- gas-phase AuCl(C2H4) fragmentation yielding AuCl and C2H4: CCSD(T)//ωB97X-D3(BJ) (remark: not checked against measurements) ΔE_diss(0 K) 2.07 eV
- gas-phase dissociation GeMeEt → GeMe + C2H5: CCSD(T)//ωB97X-D3(BJ) (remark: not checked against measurements) ΔE_diss(0 K) 2.60 eV
- gas-phase dissociation Ga(MeCp)Me2 → Ga(MeCp)Me + CH3: PBE0-D3(BJ)//ωB97X-D3(BJ) (remark: not checked against measurements) ΔE_diss(0 K) 3.06 eV
- gas-phase dissociation SnMeCl → SnMe + Cl: PBE0-D3(BJ)//ωB97X-D3(BJ) (remark: not checked against measurements) ΔE_diss(0 K) 3.98 eV
- the gas-phase dissociation SnMe2(OMe) → SnMe2 + OCH3: ωB97M-V//ωB97X-D3(BJ) (remark: not checked against measurements) ΔE_diss(0 K) 2.20 eV
- gas-phase dissociation TeMe(NCO) → TeMe + NCO: r²SCAN-D4//ωB97X-D3(BJ) (remark: not checked against measurements) ΔE_diss(0 K) 2.46 eV
- gas-phase dissociation AlMe(OSiMe3) → AlMe + OSiMe3: B2GP-PLYP-D3(BJ)//ωB97X-D3(BJ) (remark: not checked against measurements) ΔE_diss(0 K) 4.34 eV
- gas-phase dissociation SnCl4(SMe2) → SnCl3(SMe2) + Cl: ωB97M-V//ωB97X-D3(BJ) (remark: not checked against measurements) ΔE_diss(0 K) 3.42 eV
- gas-phase dissociation InH(NEtMe) → In(NEtMe) + H: PBE0-D3(BJ)//ωB97X-D3(BJ) (remark: not checked against measurements) ΔE_diss(0 K) 1.05 eV
- gas-phase dissociation YCl2(OEt) → YCl2 + OEt: PBE0-D3(BJ)//ωB97X-D3(BJ) (remark: not checked against measurements; a structure keeps a stray imaginary mode) ΔE_diss(0 K) 4.83 eV
- dissociation of SnCl3(OAc) into SnCl2(OAc) and Cl in the gas phase: B2GP-PLYP-D3(BJ)//ωB97X-D3(BJ) (remark: not checked against measurements) ΔE_diss(0 K) 3.47 eV
- dissociation of HfHF into HfF and H in the gas phase: r²SCAN-D4//ωB97X-D3(BJ) (remark: not checked against measurements) ΔE_diss(0 K) 2.81 eV
- gas-phase dissociation IrCp(CO)(PMe3) → IrCp(PMe3) + CO: ωB97M-V//ωB97X-D3(BJ) (remark: not checked against measurements; far from the other functionals) ΔE_diss(0 K) 2.98 eV
- gas-phase dissociation GaMeBr2 → GaBr2 + CH3: PBE0-D3(BJ)//ωB97X-D3(BJ) (remark: not checked against measurements) ΔE_diss(0 K) 3.01 eV
- the gas-phase dissociation Ir(MeCp)(C4H6) → Ir(C4H6) + MeCp, ligand: butadiene: ωB97M-V//ωB97X-D3(BJ) (remark: not checked against measurements) ΔE_diss(0 K) 5.54 eV
- gas-phase Pd(OH)2 fragmentation yielding Pd(OH) and OH: PBE0-D3(BJ)//ωB97X-D3(BJ) (remark: not checked against measurements) ΔE_diss(0 K) 2.52 eV